First-principles data

GaZn2Sr2Si [Fmmm, orthorhombic] by r2SCAN+rVV10 → total magnetic moment per atom 0.00 Bohr magnetons per atom
Cu2GeTe3 [Imm2, orthorhombic] by r2SCAN+rVV10 → total magnetic moment per atom 0.00 Bohr magnetons per atom
AuZr3S [Cmcm, orthorhombic] by r2SCAN+rVV10 → total magnetic moment per atom 0.00 Bohr magnetons per atom
Co4Ti3Mg [R-3m, rhombohedral] by r2SCAN → total magnetic moment per atom 0.25 Bohr magnetons per atom
NaZn2InTe4 [I-4] by HSE06 → total magnetic moment per atom 0.00 Bohr magnetons per atom
Mg3Ag6Zn [P21/m] by r2SCAN → total magnetic moment per atom 0.00 Bohr magnetons per atom
RhSnTe [P21/c] by r2SCAN+rVV10 → total magnetic moment per atom 0.00 Bohr magnetons per atom
Ir3Sc3Ge2B [P-62m, hexagonal] by r2SCAN → total magnetic moment per atom 0.00 Bohr magnetons per atom
BaCs4I5 [I4/m, tetragonal] by r2SCAN → total magnetic moment per atom 0.00 Bohr magnetons per atom
Sc6SeS3 [P21/m, monoclinic] by r2SCAN (remark: the magnetic order is undecided) → total magnetic moment per atom 0.07 Bohr magnetons per atom
SrYScTe4 [Pnma] by r2SCAN → total magnetic moment per atom 0.00 Bohr magnetons per atom
PaCl4F [I4/m] by r2SCAN+rVV10 → total magnetic moment per atom 0.00 Bohr magnetons per atom
Sr3Au4Ge4 [Immm] by r2SCAN → total magnetic moment per atom 0.00 Bohr magnetons per atom
Nb16Ba3O23 [Cmmm, orthorhombic] by r2SCAN → total magnetic moment per atom 0.00 Bohr magnetons per atom
TiLuSbO6 [P312, trigonal] by r2SCAN → total magnetic moment per atom 0.00 Bohr magnetons per atom
Ge2Te3 [R-3] by rev-vdW-DF2 → total magnetic moment per atom 0.00 Bohr magnetons per atom
C40 VSi2 by optB86b-vdW → total magnetic moment per atom 0.00 Bohr magnetons per atom
Pr2Co2GaC [Immm] by r2SCAN (remark: 4f moments left out) → total magnetic moment per atom 0.00 Bohr magnetons per atom
WZrO4 [P2/c, monoclinic] by r2SCAN → total magnetic moment per atom 0.00 Bohr magnetons per atom
Cd3ZnS4 [P-43m] by HSEsol → total magnetic moment per atom 0.00 Bohr magnetons per atom
Ru2Y7Te2 [Imm2, orthorhombic] by HSE06 (remark: the magnetic order is undecided) → total magnetic moment per atom 0.13 Bohr magnetons per atom
delta-PbRbI3 by HSE06+D3 → total magnetic moment per atom 0.00 Bohr magnetons per atom
1T-HfS2 [P-3m1] by r2SCAN+D4 → total magnetic moment per atom 0.00 Bohr magnetons per atom
SiS2 [P21/c] by r2SCAN+rVV10 → total magnetic moment per atom 0.00 Bohr magnetons per atom
Li2TiSiO5 [P4/nmm] by r2SCAN+U → total magnetic moment per atom 0.00 Bohr magnetons per atom
Bi2Sr2O5 [P21/m, monoclinic] by r2SCAN → total magnetic moment per atom 0.00 Bohr magnetons per atom
Ruddlesden–Popper V3Sr4O10 by r2SCAN+U (remark: the magnetic order is undecided) → total magnetic moment per atom 0.00 Bohr magnetons per atom
RhNi2Y6 [Immm, orthorhombic] by r2SCAN → total magnetic moment per atom 0.00 Bohr magnetons per atom
anhydrite (CaSO4) [Cmcm, orthorhombic] by r2SCAN → total magnetic moment per atom 0.00 Bohr magnetons per atom
BaZn2O3 [Cmc21] by r2SCAN+rVV10 → total magnetic moment per atom 0.00 Bohr magnetons per atom
CsTbTe4 [P4/nbm] by r2SCAN (remark: 4f moments left out) → total magnetic moment per atom 0.00 Bohr magnetons per atom
face-centered cubic Pd by PBEsol → total magnetic moment per atom 0.00 Bohr magnetons per atom